Simulation summary

formula	symmetry	case	method	remark	result
Hf₅TaC₆ (hafnium tantalum carbide)	C2/m, #12	-	PET-OMAD-S (machine-learned potential)	-	bulk modulus 243 GPa
ZrScPSe	R3m, #160	(11-20) facet, d_slab = 3.7 Å	PET-OMat-S (machine-learned potential)	-	surface energy 1.05 J/m2
Pt₂MoSi₂Ge	-	(010)-cut slab, about 9 Å thick, orientation given in the ordered crystal's axes, with nickel in place of the outermost silicon	HSE06	-	work function 4.64 eV
Zr₂Ta₃Fe intermetallic	R-3m, #166	-	PBEsol	-	volume 18.1 Å³/atom
Ni₆Cu₅Al intermetallic	Immm, #71	-	BLYP	-	density of states within about 0.4 eV of the Fermi level 1.037 states/eV per atom
IrCo3	P-6m2	(11-20) surface, 6.4 Å film	HSE06	-	density of states within about 0.2 eV of the Fermi level 0.224 states/eV per atom; spin polarisation near the Fermi level 12.02 %; largest spin moment on one atom 2.279 μB
6R-tantalum disulphide	-	Ta-site Cr (site 1 of 2), sublattice concentration 1/8	HSE06	-	density of states within about 0.4 eV of the Fermi level 0.257 states/eV per atom; spin polarisation near the Fermi level -10.43 %; net spin moment of the cell 4.22 μB; largest spin moment on one atom 2.816 μB
WSeTe	Pmmn	sheet, 2 layers	r2SCAN+rVV10	-	ionization energy 4.99 eV
Hf6Zn5CoN2	R-3m	far pair	HSE06	-	density of states within about 0.4 eV of the Fermi level 0.409 states/eV per atom
Cs₅Hg₁₉ intermetallic	I4/m, #87	Hg-site Au (4-fold site), sublattice concentration 1/19	PET-OMat-S (machine-learned potential)	-	substitution energy 0.01 eV
Y₅Ag intermetallic	P4/mmm, #123	Y-site Zr (site 1 of 3), sublattice concentration 1/20	MS-PBEl	doubtful: it includes the strain energy of another functional's geometry	substitution energy 0.28 eV
Zn2SnSiAs4	I-42m	(100) surface, 14.2 Å film	HSE06	-	ionization energy 5.45 eV
Cd2Hg2Se3Te	P3m1	-	HSE06	-	calculated widest gap near the Fermi level 0.285 eV; calculated gap between filled and empty levels 0.285 eV
ZrCu₂Ga intermetallic	Fm-3m, #225	Ga-site Al, sublattice concentration 1/8	PET-OMAD-S (machine-learned potential)	-	substitution energy -0.17 eV
SrZn₂P₂ (strontium zinc phosphide)	I4/mmm, #139	Zn-site Al, sublattice concentration 1/10	HSE06	doubtful: it includes the strain energy of another functional's geometry	substitution energy 0.40 eV
Mg₂CrAl₃S₈ (magnesium chromium aluminum sulfide)	R-3m, #166	neutral Mg vacancy, 28-atom simulation cell	r2SCAN	-	net spin moment of the cell 7.997 μB; largest spin moment on one atom 2.999 μB
ordered Cd₀.₁₂₅Hg₀.₁₂₅Zn₀.₇₅Se	P-42m, #111	Zn-site Sb (site 1 of 3), Sb doping level: 16.7%	PBEsol	doubtful: the moment doesn't fit the electron count, so bands are partly filled on this k-mesh	calculated widest gap near the Fermi level 0.715 eV; calculated gap between filled and empty levels 0.000 eV
Co2PdNi2	I4/mmm	-	MACE-MPA-0 (machine-learned potential)	-	lowest optical phonon at the zone centre (negative if imaginary) 105.2 cm⁻¹
Ti₈Ta intermetallic	I4/mmm, #139	(110) facet, d_slab = 18.4 Å	EAM (force field)	-	surface energy 1.28 J/m2
TaMoN₂ (tantalum molybdenum nitride)	P-6m2, #187	(11-20) facet, d_slab = 7.2 Å	HSE06	-	calculated band gap 0.00 eV
Cu3Au-type InPt₃	-	-	LDA	-	density of states within about 0.4 eV of the Fermi level 0.721 states/eV per atom
Y3ScIr4	P4/mmm	(110) surface, 9.3 Å film	r2SCAN	-	mean distance to the nearest neighbour 2.808 Å; distance between the film's outermost nuclei 7.459 Å; shortest distance between two atoms 2.657 Å
TaMoN (tantalum molybdenum nitride)	P4/nmm, #129	(110) facet, d_slab = 6.5 Å	r2SCAN	-	mean distance to the nearest neighbour 2.149 Å; distance between the film's outermost nuclei 4.503 Å; shortest distance between two atoms 2.061 Å
ordered In₀.₅Ga₀.₅As	P-4m2, #115	-	r2SCAN+D3(BJ)-ATM	-	volume 25.2 Å³/atom
Ga₄In₂P₃As₃	P1, #1	neutral As-on-In antisite defect (next to 2 As and 2 P), 24-atom simulation cell	r2SCANh	-	calculated widest gap near the Fermi level 0.446 eV; calculated gap between filled and empty levels 0.446 eV
AgAuPdSn	P3m1	(11-20) surface, 6.2 Å film	HSE06	-	density of states within about 0.2 eV of the Fermi level 0.296 states/eV per atom
ordered Sr₀.₅Ca₁.₅Si	Pmc2₁, #26	-	PET-OMat-S+D3(BJ) (machine-learned potential)	-	shear modulus (Hill average) 23.52 GPa; Young's modulus (Hill average) 58.48 GPa; highest zone-centre vibration of the computed cell 265.2 cm⁻¹; Poisson's ratio (Hill average) 0.243; longitudinal speed of sound in a polycrystal 5.130 km/s; transverse speed of sound in a polycrystal 2.988 km/s
ordered In₀.₅GaAl₀.₅Se₃	C2/c, #15	(110) facet, d_slab = 8.4 Å	PBEsol	-	electron affinity 4.60 eV
Sc₄Li₃AgSe₈ (scandium lithium silver selenide)	I-4, #82	-	PBEsol	-	hole mass (harmonic mean over directions) 1.298 m_e; energy of mixing from ScAgSe2 and ScLiSe2 in the P-421m structure 1.571 meV/atom
BaPtZn3	Cmc21	-	MACE-MPA-0 (machine-learned potential)	-	energy of formation -0.41 eV/atom
Mg₃RhPt₂ intermetallic	P-3m1, #164	Mg-site Zn (next to 4 Pt and 4 Rh), sublattice concentration 1/24	PET-OMat-S (machine-learned potential)	-	substitution energy 0.36 eV
BaCaSb	P4/nmm	(100) surface, 12.3 Å film	HSE06	doubtful: it includes the strain energy of another functional's geometry	surface energy 0.37 J/m2